Simulation summary

OFR2 gives MnNi3Ga2 (P-3m1) an electronic DOS in a window of about ±0.2 eV centered on the Fermi energy of 0.574 states/eV per atom, a spin polarization ratio near the Fermi energy of -24.96 % and a largest atomic spin magnetic moment of 3.437 μB.

DFT-LDA predicts that ZrAuIn2 (P4/mmm) has an E_f of -0.5 eV/atom.

PBEsol+D3 gives pyrite-type tin dioxide (+1% uniaxial strain parallel to [111]) a lowest zone-centre optic mode frequency (negative when imaginary) of 66.72 cm⁻¹.

HSE gives Ag3Au (P6_3/mmc, no. 194) an atomic volume of 18 Å^3/atom.

r²SCAN gives AuSn2Sb (R-3m, no. 166) ((0001) plane strained biaxially by +2%) a (0001) out-of-plane strain of -2.738 %.

LMBJ predicts that AuAlS2 (P3m1, no. 156) has an electron band mass of 0.23 m_0.

r²SCAN gives BaCu2O2 (I4_1/amd, no. 141) an E_f of -1.5 eV/atom.

HSE predicts that LiScPb2O6 (R3, no. 146) ([11-20] axis strained by +1.6%, remaining dimensions unchanged) has a theoretical band gap of 2.2 eV.

r²SCAN+rVV10 predicts that ordered Ge0.5Sn0.5SSe (Pm, no. 6) (constrained to the HfSnS2Se2 lattice) has an avg. NN distance rNN of 2.553 Å and an avg. NN distance at the Ge site (6 neighbors) of 2.550 Å.

PET-OMAD-S+D3(BJ) (machine-learned potential) predicts that TiPt2S3Se3 (Cm, no. 8) has an atomic volume of 18 Å^3/atom.

r²SCAN gives niobium nitride (I4_1md, no. 109) ((001) plane strained biaxially by +1.2%) a strain energy of 7.434 meV/atom and an average in-plane normal stress (+ tensile, − compressive) of 9.239 GPa.

MACE-MPA-0 (machine-learned potential) predicts that ordered PbSe0.75Te0.25 (Imm2, no. 44) (remark: doubtful: it relaxed to a cell whose proportions differ from the given one's by over 8%) has a lowest zone-centre optic mode frequency (negative when imaginary) of 17.43 cm⁻¹.